a-In-Ga-O (cation ratio In:Ga = 3:1), O atom (bonded to 3 In and 1 Ga at 1.97 to 2.30 Å), defect-free, melt-quenched sample 2 by LAK on r²SCAN geometries (remark: such values missed their lab check; a learned potential made the glass) => ¹⁷O C_Q 2.26 MHz
4H-carborundum in P6<sub>3</sub>mc, Zr atom occupying a Si lattice site, 4H polytype, charge 0, on the Si site with 4 C at 1.88 to 1.89 Å, atom: C with 4 Si at 1.91 to 1.93 Å and 1 Zr at 3.01 Å, 3.0 Å from the defect by r²SCAN ΔSCF (remark: such values missed their lab check) => ΔE<sub>B</sub>(C 1s) relative to the same site in the perfect lattice 0.23 eV, C 1s BE shift referenced to the mean over C sites in the pristine host 0.25 eV, initial-state term of ΔE<sub>B</sub>(C 1s) (defective minus perfect crystal, same site) 0.35 eV, ΔE<sub>B</sub>(C 1s) due to final-state effects (vs. the same site in the pristine host) -0.12 eV